Simulation summary

formula & space group & case & functional & remark & result \\
\hline
TaB$_{2}$ & P6/mmm, #191 & rhodium diffusion by exchange with a vacancy, Ta-site substitutional–vacancy pair, vacancy also on the Ta site & RPBE on r2SCAN geometries & not checked against measurements; activation energies built on it missed their lab check & E$_{m}$ in the (001) plane 4.45 eV; upper bound on the migration barrier for three-dimensional diffusion 7.33 eV; highest transition-state energy among the impurity hops, referenced to the ground-state impurity–vacancy complex 1.35 eV \\
NbN & P$\bar{6}$m2, #187 & Os$_\text{i}$ migration & DFT (r2SCAN) & not checked against measurements & E$_{m}$ in the (001) plane 1.33 eV; activation energy for migration in three dimensions 2.59 eV; highest saddle-point energy along the Os diffusion path relative to bulk Os 13.25 eV \\
wurtzite BeO & P63mc & Ca migration by the vacancy mechanism, path: the lowest for long-range travel within one plane, on Be's site, paired with a vacancy of Be, charge -2 & DFT (r2SCAN) & not checked against measurements & migration barrier 2.20 eV \\
Re & P6$_{3}$/mmc, #194 & scandium diffusion by exchange with a vacancy, Re-site substitutional–vacancy pair, vacancy also on the Re site & optB86b-vdW on r2SCAN geometries & not checked against measurements & E$_{m}$ in the (001) plane 1.67 eV; upper bound on the migration barrier for three-dimensional diffusion 1.79 eV; highest transition-state energy among the impurity hops, referenced to the ground-state impurity–vacancy complex 0.12 eV; vacancy–solute binding energy, positive for attraction 0.50 eV \\
Ni$_{3}$Si & Pm$\bar{3}$m, #221 & magnesium diffusion by exchange with a vacancy, Ni-site substitutional–vacancy pair, vacancy also on the Ni site & optB86b-vdW on r2SCAN geometries & not checked against measurements; an upper bound; activation energies built on it missed their lab check & activation energy for migration in three dimensions 1.10 eV; highest transition-state energy among the impurity hops, referenced to the ground-state impurity–vacancy complex 0.31 eV \\
RuSi & Pm$\bar{3}$m, #221 & antimony diffusion by exchange with a vacancy, Si-site substitutional–vacancy pair, vacancy also on the Si site & RPBE on r2SCAN geometries & not checked against measurements; activation energies built on it missed their lab check & activation energy for migration in three dimensions 2.53 eV; highest transition-state energy among the impurity hops, referenced to the ground-state impurity–vacancy complex 2.53 eV \\
ZrB$_{2}$ & P6/mmm, #191 & Mn$_\text{i}$ migration & RPBE on r2SCAN geometries & not checked against measurements & E$_{m}$ in the (001) plane 1.42 eV; activation energy for migration in three dimensions 1.67 eV; relative energy of the true interstitial configuration, referenced to the most stable configuration with the atom on a host site 0.67 eV; activation energy for migration as a true interstitial, with no stop on a host atom's site 0.74 eV \\
Ti$_{3}$SiC$_{2}$ & P6$_{3}$/mmc, #194 & antimony diffusion by exchange with a vacancy, Si-site substitutional–vacancy pair, vacancy also on the Si site & optB86b-vdW on r2SCAN geometries & not checked against measurements; activation energies built on it missed their lab check & E$_{m}$ in the (001) plane 0.78 eV; highest transition-state energy among the impurity hops, referenced to the ground-state impurity–vacancy complex 0.78 eV \\